DFT results

(010) Fe2NiB surface [Pnma, no. 62], 9.8 Å thick film / r²SCAN (remark: doubtful: it includes the strain energy of another functional's geometry) / surface energy per unit area 2.57 J m⁻²
Rh2AgSn2, film, in (100) orientation,, thickness ≈ 11 Å, indices referred to the ordered cell, Pd substituted for the outermost Rh / HSE06 / work function 4.76 eV
MgZn7S4Se4 [P1, no. 1] / GGA-PBEsol / computed widest gap in the density of states around EF 1.626 eV / computed electronic gap between occupied and empty levels 1.626 eV
MgLi2SiS4 [I-42m] / r²SCAN / bulk modulus K 47 GPa
(100) BaAgSi surface [Immm, no. 71], 8.9 Å thick film / GGA-PBEsol / work function 3.20 eV
cinnabar (HgS) [P3221], Te substituting for S, 1 in 12 / r2SCAN+D3(BJ) / c-axis lattice parameter 9.616 angstrom / mean dopant-site bond length (CN = 2) 2.642 angstrom / volume change per atom 3.174 %
MgCu2In [P6_3/mmc, no. 194] / GGA-PBEsol / density of electronic states g(E) within roughly 0.2 eV on either side of the Fermi level 0.289 states/eV per atom / GH 40.88 GPa / Hill-averaged Young's modulus 106.5 GPa / single-crystal elastic constant C11 157.7 GPa / single-crystal elastic constant C12 84.67 GPa / single-crystal elastic constant C13 40.64 GPa
(11-20) hexagonal tantalum diboride surface, 9.3 Å thick film / WC / density of electronic states g(E) within roughly 0.2 eV on either side of the Fermi level 0.304 states/eV per atom